Calculated properties

optB88-vdW//rev-vdW-DF2 predicts that isomerization of cyclic CCCHCHCCCHCH(ads) to CHCHCCCHCHCC(ads) over Al/Ir-terminated IrAl (110) (remark: the same calculation in rev-vdW-DF2 missed its lab check) has an energy barrier for the surface reaction from the adsorbed initial state of 1.81 eV. r2SCAN+rVV10//rev-vdW-DF2 predicts that the reaction CH3C(O)2CHC(CH)O* → CH3C(O)2CHC(C)O* + H* on Ru(10-11) (remark: not checked against measurements) has a ΔE_rxn (species adsorbed separately) of -0.65 eV. transition-state theory on HSE06-D3(BJ)//r2SCAN+rVV10 predicts that the reaction Si-H* + Hf(NMe2)4 → Si-NMe2* + HfH(NMe2)3 (Hf(NMe2)4 = tetrakis(dimethylamido)hafnium) on H/4H-SiC(0001) (one H on every first-layer Si) (0.98 nm² cell, gas at 10 Pa) (remark: r2SCAN+rVV10 missed its lab check on sticking probabilities; on the hexagonally stacked one of this polytype's two terraces; with estimated vibrations) has a log10 of the surface reaction rate constant relative to the adsorbed state, k in s⁻¹, T = 250 °C of -8.6. rev-vdW-DF2 gives N2H4* → 2 NH2* on Cl-precovered Rh(111) (4.0 Cl/nm²) (1.01 nm² cell) (remark: not checked against measurements) a ΔE_rxn (species adsorbed separately) of -1.03 eV. PBEsol + defect scattering theory predicts that the point defect Os_Al in aluminium in Fm-3m has a dρ_0/dc (c → 0) of 6.07 μΩ cm per at.%. r2SCAN+rVV10 predicts that the etch step (*Si)2(*SiF)Si• + CH2F2(g) → (*Si)2(*SiF)SiF + CH2F(g) (the dangling bond taking F from CH2F2) on fluorine-passivated Si(100)-2×1 surface with one fluorine atom on each dimer atom (1.18 nm² cell) has a ΔE_ZPE, adsorbed reactant to TS of -0.08 eV, a transition-state ZPVE relative to that of the separated reactants of -0.05 eV, a change in zero-point energy upon adsorption, before reaction of 0.03 eV and a change in zero-point energy from isolated reactants to isolated products of -0.15 eV. rev-vdW-DF2 gives AlClI* → AlCl* + I* on Al/Co-terminated CoAl(110) a length of the breaking Al-I bond in the transition state of 4.29 Å, an imaginary frequency of the transition state (magnitude, rigid slab) of 40 cm⁻¹, a net Bader charge on the adsorbate in the activated complex of 0.41 e and a ZPE difference between transition state and initial state of -0.01 eV. binary-encounter-Bethe (BEB) theory on Hartree-Fock orbitals with an ωB97M-V threshold predicts that gaseous TiF(OH)3 (name: fluorotrihydroxotitanium) (remark: not checked against measurements; Hartree-Fock's electronic state may differ from DFT's) has a maximum total ionisation cross section by electron impact of 8.91 Å² and an incident electron energy at maximum ionization cross section of 104 eV. r2SCAN+rVV10 predicts that wurtzite Al0.75Sc0.25N with Zn on 2.08% of the cation sites and Hf on 2.08% of the cation sites (stress-free, one quasi-random Al34Sc12HfZnN48 cell) (remark: not checked against measurements) has an a-axis lattice parameter of 3.231 Å and a lattice parameter c of 5.015 Å. RPBE//rev-vdW-DF2 predicts that CH3NHCHCH2* → CH3NHCCH2* + H* on Co/Si-terminated CoSi(100) has an energy barrier for the surface reaction from the adsorbed initial state of 0.73 eV and an E_a,app (from the gas-phase reactant) of 0.03 eV. scalar-relativistic r2SCAN gives an isolated pair of neutral P and Ta atoms (lowest electronic state found, classical scattering by the repulsive part of the potential, by centre-of-mass energy) (remark: not checked against measurements) a momentum-transfer cross section at 100 eV of 3.97 Å², a momentum-transfer cross section at 300 eV of 2.45 Å², a momentum-transfer cross section at 1000 eV of 1.28 Å² and a momentum-transfer cross section at 3000 eV of 0.655 Å². RPBE//rev-vdW-DF2 predicts that CH adsorbed on Si/Ti-terminated Ti5Si3(0001) (1.44 nm² cell) (remark: not checked against measurements; the surface itself rearranges; its magnetic state may differ from rev-vdW-DF2's; the program warned about an electronic state) has a mean reaction energy per adsorbate for forming the adlayer from CH4(g) and H2(g), at 9.7 nm⁻² of 1.69 eV. LAK on r2SCAN geometries gives an O atom (bonded to 2 In and 2 Zn; 2.96 Å from the defect) at an O vacancy holding one H (charge -1; as H on metal; the missing O was bonded to 1 In and 2 Zn; nearest metals Zn at 1.9 Å, Zn at 2.3 Å, Zn at 2.9 Å, In at 2.9 Å and Zn at 3.3 Å) in amorphous In-Ga-Zn oxide (In:Ga:Zn = 1:1:2) (remark: such values missed their lab check; a learned potential made the glass; it may ionize in a larger cell; metals trap two of the electrons, and in HSE06 such forms are almost never as stable as charge +1; includes a lasting rearrangement of the glass) a ¹⁷O quadrupolar coupling constant C_Q of 2.14 MHz. r2SCAN on r2SCAN+rVV10 geometries predicts that a Si atom (in Cl5Si2; bonded to 2 Cl and Si, and to Ni of the surface) of reacted Si2Cl6 (split into Cl5Si2 (on Ni) and Cl (on Al and Ni)) on clean NiAl(110) (coverage 1.08 per nm²) (remark: other products may be lower) has a ground-state Bader charge of Si of 1.42 e, a Bader charge on Si in the core-hole state, including the charge of the hole of 0.37 e and a Bader electron gain ΔN of the adsorbate in response to core ionization (overestimates the transferred charge) of 1.08. r2SCAN+rVV10 with PBEsol's Born charges and ε∞ predicts that perovskite BaTiO3:Sn (7 Sn_Ti per 8 f.u.) (one quasi-random cell, stress-free, space group Pm-3m, pseudocubic axes a ≤ b ≤ c, single domain at 0 K and fixed strain) (remark: this method missed its lab check) has a directionally averaged static relative permittivity ε_r of 23.6, an a-axis static dielectric constant of 23.6, a static permittivity ε_b of 23.6 and a c-axis static κ of 23.6. ωB97M-V//ωB97X-D3(BJ) gives the gas-phase dissociative ionization e⁻ + TiCp(NMe2)3 → Ti(NMe2)3 + Cp⁺ + 2 e⁻ (remark: not checked against measurements) a thermochemical threshold at 0 K of 11.59 eV. ωB97M-V//ωB97X-D3(BJ) gives electron-impact cracking of GeCl3 gas to GeCl2⁺ + Cl + 2e⁻ (remark: not checked against measurements) a thermochemical threshold at 0 K of 12.02 eV. LAK ΔSCF on r2SCAN geometries gives an In atom (with a share of the trapped electrons; neighbours O at 2.06, 2.18 and 2.19 Å; nearest metal Zn at 2.63 Å; 1.86 Å from the defect) at an O vacancy (charge 0; the missing O was bonded to 1 In and 3 Zn; nearest metals Zn at 1.8 Å, In at 1.9 Å, Zn at 2.3 Å and Zn at 2.7 Å) in amorphous InGaZnO4 of low density (5.24 g/cm³) (remark: not checked against measurements; a learned potential made the glass) a core-electron binding energy shift ΔCEBE of In 3d from the In mean in the defect-free film of -0.55 eV. LDA gives wurtzite Al0.83Sc0.17N doped with 2.08% Y on the cation sites (stress-free, one quasi-random Al39Sc8YN48 cell, single domain) (remark: not checked against measurements) a piezoelectric stress constant e33 of 2.14 C/m2, a piezoelectric stress constant e31 of -0.74 C/m2, a piezoelectric stress constant e15 of -0.35 C/m2 and an e31,f piezoelectric coefficient of a substrate-clamped film of -1.81 C/m2. r²SCAN predicts that the As_N-P_N associate in α-gallium mononitride (charge 0) (remark: such values missed their lab check, which had only other elements) has an initial-state Ga 2p core-level shift ΔE_B with respect to the perfect crystal for the atom at 1.5 Å from the defect centre of 0.16 eV, a Ga 2p core-electron binding energy shift ΔCEBE referenced to defect-free bulk (initial-state model, mean of 2 atoms at a distance of 2.7 Å from the defect centre) of 0.11 eV, a Ga 2p core-electron binding energy shift ΔCEBE referenced to defect-free bulk (initial-state model, mean of 2 atoms at a distance of 2.8 Å from the defect centre) of 0.13 eV, a Ga 2p core-electron binding energy shift ΔCEBE referenced to defect-free bulk (initial-state model, mean of 2 atoms at a distance of 3.6 Å from the defect centre) of 0.12 eV and a Ga 2p core-electron binding energy shift ΔCEBE referenced to defect-free bulk (initial-state model, mean of 2 atoms at a distance of 3.7 Å from the defect centre) of 0.08 eV. HSE06 gives oxygen vacancy (V_O) close to the interface between amorphous Al2O3 and amorphous InGaZn4O7 (6.4 Å into the amorphous InGaZn4O7 from interface 1, at a site bonded to 1 Ga + 1 In + 2 Zn) (remark: one site in one model; a metastable level; the glass itself may hold the carrier; not converged with the cell's size; a lower structure may be missing; this method missed its lab check; includes rebonding) a Franck–Condon (vertical) transition level from charge +1 to +2, above E_v of a-InGaZn4O7 of 0.74 eV, a Franck-Condon relaxation energy in charge state +2 after the vertical transition from +1 of 1.68 eV and a ΔQ (+2/+1) of 14.5 amu^½ Å. HSE06 predicts that the point defect Ge_N in wurtzite aluminium nitride (net spin 2 μB at charge +1 and 1 μB at charge 0) (remark: the carrier changes its orbital on the way; from an extrapolated curve; such barriers missed their lab check, and real ones can be far lower) has a classical barrier for electron capture at charge state +1 (configuration-coordinate diagram) of 2.00 eV and a classical barrier to hole trapping by the defect in charge state 0, from configuration-coordinate curves of 1.19 eV. B2GP-PLYP-D3(BJ)//ωB97X-D3(BJ) gives gaseous Sn(OMe)⁻ (triplet, anion of: methoxotin) (remark: the singlet is spin-contaminated, so the true gap is probably about twice this) an electronic energy difference (singlet minus triplet) of 0.21 eV. r2SCAN-D4//ωB97X-D3(BJ) gives the gas-phase dissociative ionization e⁻ + TiCp(NH2)3 → Ti(NH2)3 + Cp⁺ + 2 e⁻ (remark: not checked against measurements) a thermochemical threshold at 0 K of 11.52 eV.